Computed values

According to rev-vdW-DF2, the dissociation of adsorbed N2H4 into 2 adsorbed NH2 on Ru(0001) at a Cp precoverage of 1.3 nm⁻² (simulation cell of 1.59 nm² in the surface plane) has a N-N distance in the transition state (breaking bond) of 1.83 Å, a magnitude of the transition state's imaginary frequency (rigid slab) of 437 cm-1, a net Bader charge on the adsorbate in the transition state of -0.10 e and a zero-point correction to the forward barrier of -0.09 eV.
According to rev-vdW-DF2, NH2NH* dissociation into NH2* and NH* on Ir(211) has a N-N distance in the transition state (breaking bond) of 2.09 Å, a magnitude of the transition state's imaginary frequency (rigid slab) of 326 cm-1, a net Bader charge on the adsorbate in the transition state of -0.39 e and a zero-point correction to the forward barrier of -0.16 eV.
At the rev-vdW-DF2 level, W(110): NHNH* → 2 NH* shows a N-N distance in the transition state (breaking bond) of 1.77 Å, a magnitude of the transition state's imaginary frequency (rigid slab) of 543 cm-1, a net Bader charge on the adsorbate in the transition state of -1.21 e and a zero-point correction to the forward barrier of -0.07 eV.
According to rev-vdW-DF2, the reaction N2H4* → 2 NH2* on Mo(110) precovered with 10.7 O per nm² (1.12 nm² cell) (remark: the layer has a lower arrangement that the search missed) has a N-N distance in the transition state (breaking bond) of 1.90 Å, a magnitude of the transition state's imaginary frequency (rigid slab) of 477 cm-1, a net Bader charge on the adsorbate in the transition state of -0.14 e and a zero-point correction to the forward barrier of -0.15 eV.
At the rev-vdW-DF2 level, (CH3)2NNH2* → N(CH3)2* + NH2* on the N-terminated ε-TaN(10-11) surface shows a N-N distance in the transition state (breaking bond) of 1.76 Å, a magnitude of the transition state's imaginary frequency (rigid slab) of 624 cm-1, a net Bader charge on the adsorbate in the transition state of -0.17 e and a zero-point correction to the forward barrier of -0.09 eV.
According to rev-vdW-DF2, N2* → 2 N* on the Si-terminated (111) surface of CoSi2 (remark: the surface itself rearranges; a much lower path may exist) has a N-N distance in the transition state (breaking bond) of 2.04 Å, a magnitude of the transition state's imaginary frequency (rigid slab) of 248 cm-1, a net Bader charge on the adsorbate in the transition state of -2.88 e and a zero-point correction to the forward barrier of -0.01 eV.
According to rev-vdW-DF2, the reaction N2* → 2 N* on Hf/N-terminated HfN(100) (remark: the program warned about an electronic state; a much lower path may exist; an earlier saddle may be higher) has a N-N distance in the transition state (breaking bond) of 2.01 Å, a magnitude of the transition state's imaginary frequency (rigid slab) of 392 cm-1, a net Bader charge on the adsorbate in the transition state of -1.76 e and a zero-point correction to the forward barrier of -0.05 eV.
At the rev-vdW-DF2 level, *CH3N(CH2)NH2 → *CH3NCH2 + *NH2 on β-Mo2N(001) (Mo/N-terminated) shows a N-N distance in the transition state (breaking bond) of 1.84 Å, a magnitude of the transition state's imaginary frequency (rigid slab) of 498 cm-1, a net Bader charge on the adsorbate in the transition state of -0.59 e and a zero-point correction to the forward barrier of -0.10 eV.
According to rev-vdW-DF2, Rh(111): NHNH* → 2 NH* has a N-N distance in the transition state (breaking bond) of 1.83 Å, a magnitude of the transition state's imaginary frequency (rigid slab) of 584 cm-1, a net Bader charge on the adsorbate in the transition state of -0.69 e and a zero-point correction to the forward barrier of -0.08 eV.
At the rev-vdW-DF2 level, the decomposition of surface-bound N2O to surface-bound NO and nitrogen adatom on Co(0001) shows a N-N distance in the transition state (breaking bond) of 1.75 Å, a magnitude of the transition state's imaginary frequency (rigid slab) of 318 cm-1, a net Bader charge on the adsorbate in the transition state of -1.18 e and a zero-point correction to the forward barrier of -0.02 eV.
At the rev-vdW-DF2 level, NH2N* → NH2* + N* on TiN(100) (N/Ti-terminated) shows a N-N distance in the transition state (breaking bond) of 1.87 Å, a magnitude of the transition state's imaginary frequency (rigid slab) of 434 cm-1, a net Bader charge on the adsorbate in the transition state of -0.71 e and a zero-point correction to the forward barrier of -0.06 eV.